La3(CN2)4I (No. 11) by r2SCAN+rVV10 -> formation enthalpy -1.0 eV per atom
Si2O3Cl2 (No. 148) by r2SCAN+D4 -> magnetization M 0.0 μB per atom
Rb3Fe2Br2Cl7 (No. 12) by r2SCAN+U+rVV10 -> formation enthalpy -1.5 eV per atom
LiCrVF6 (No. 163) by r2SCAN+rVV10 -> maximum magnetic moment on an individual atom 2.52 μ_B, μ0M 0.73 T, energy of the lowest non-ferromagnetic order relative to the ferromagnetic state 10 meV per magnetic atom
CsRbBr(0001) slab (No. 156) by r2SCAN+rVV10 -> surface energy per unit area 0.2 J m-2
LiW2BO8 (No. 7) by r2SCAN meta-GGA -> calculated density 5.96 g/cc, cohesive energy (E_coh) 6.24 eV per atom
Tl3MnFeSe4 (No. 5) by r2SCAN meta-GGA -> formation enthalpy -0.6 eV per atom
Tl8TeSe3 (No. 81) by DFT (PBE) -> calculated density 7.97 g/cc, formation energy ΔEcp relative to the most competing phases 85 meV atom⁻¹, cohesive energy (E_coh) 2.46 eV per atom
LiAuO2 (C2/m) by r2SCAN meta-GGA -> maximum magnetic moment on an individual atom 0.52 μ_B, μ0M 0.00 T, unsigned degree of spin polarisation at EF 0.0 %, energy of the lowest non-ferromagnetic order relative to the ferromagnetic state -15 meV per magnetic atom
YMnFe2Co2 (Imm2) by r2SCAN meta-GGA -> formation enthalpy -0.1 eV per atom
Li3AuO3 (No. 136) by r2SCAN meta-GGA -> magnetization M 0.0 μB per atom
Y2Te3 (No. 12) by r2SCAN+rVV10 -> magnetization M 0.0 μB per atom
AcThPSe3 (No. 11) by r2SCAN+rVV10 -> magnetization M 0.0 μB per atom
TlNbSe2 (No. 187) by r2SCAN+rVV10 -> calculated density 8.35 g/cc, formation energy ΔEcp relative to the most competing phases -61 meV atom⁻¹, cohesive energy (E_coh) 4.50 eV per atom, total DOS at the Fermi energy 0.25 per eV per atom
Mn3RhIr4 (No. 65) by r2SCAN meta-GGA -> formation enthalpy -0.3 eV per atom
LiTl2FeCl6 (P4/mbm) by r2SCAN+U+rVV10 -> calculated density 4.84 g/cc